At the optB86b-vdW level, the trigonal PdCo₂Si₆ (101̄0) surface in P3̄m1 (13.1 Å film) shows a density of states within about 0.2 eV of the Fermi level of 0.358 states/eV per atom.
At the DFT (PBE) level, the (111) surface of W in Pm-3n (8.4 Å film) shows a density of states within about 0.2 eV of the Fermi level of 0.900 states/eV per atom.
At the DFT (PBE) level, the tetragonal PdZnAl₄ (100) surface in I422 (9.3 Å film) (remark: doubtful) shows a density of states within about 0.2 eV of the Fermi level of 0.346 states/eV per atom.
According to PBE+D3, the tetragonal In₂GaNSb₂ (100) surface in I4̄m2 (4.1 Å film) (remark: doubtful) has a density of states within about 0.2 eV of the Fermi level of 0.112 states/eV per atom.
At the DFT (PBE) level, the rhombohedral Cu₄Al₃ (112̄0) surface in R3̄m (4.0 Å film) shows a density of states within about 0.2 eV of the Fermi level of 0.357 states/eV per atom.
At the r2SCAN+SOC level, the (11-20) surface of silver subfluoride (Ag2F) in P-3m1 (6.1 Å film) shows a density of states within about 0.2 eV of the Fermi level of 0.121 states/eV per atom.
According to DFT (PBEsol), the rhombohedral Li₃Ga₂ (0001) surface in R3̄m (13.8 Å film) (remark: doubtful) has a density of states within about 0.2 eV of the Fermi level of 0.374 states/eV per atom.
At the DFT (PBE) level, the (100) surface of YCuAs2 in P4/nmm (5.8 Å film) (remark: doubtful) shows a density of states within about 0.2 eV of the Fermi level of 0.440 states/eV per atom.